- Co4Ni5Pt [Amm2], +5.4% shear strain between [100] and [001]: PBEsol N(E) within ~0.2 eV of EF 1.092 states/eV per atom, spin polarization ratio near the Fermi energy -68.09 %, maximum spin magnetic moment on a single atom 1.753 Bohr magnetons, strain energy Es 15.61 meV per atom, shear stress τ 8.448 GPa
- C₇H₁₀Se₅ [P1]: r²SCAN+rVV10 atomic volume 13.0 Å3/atom
- ZrBi₁₂O₂₀ sillenite: MACE-MPA-0 (machine-learned potential) Voigt–Reuss–Hill shear modulus 13.50 GPa, VRH Young's modulus 36.56 GPa, single-crystal elastic constant C11 94.96 GPa, single-crystal elastic constant C12 15.17 GPa, single-crystal elastic constant C44 5.17 GPa, Poisson's ratio from the Hill-averaged bulk and shear moduli 0.354
- Ba2ZrTiN4 [P4mm]: r²SCAN+rVV10 orientationally averaged effective hole mass (harmonic average) 0.554 m_e
- PbCuCe [P6₃/mmc]: SevenNet-0 (machine-learned potential) atomic volume 24.4 Å3/atom
- Bi₂Pb₅O₂ [P4/mmm]: SevenNet-0 (machine-learned potential) (remark: doubtful: it relaxed to a cell whose proportions differ from the given one's by over 8%; without LO-TO splitting) top zone-centre optical mode 269 cm^-1
- Y2AsSb [P4/mmm]: r2SCAN atomic volume 27.4 Å3/atom
- In₂Ru₂Mg₃ [R3̄m]: r2SCAN atomic volume 18.0 Å3/atom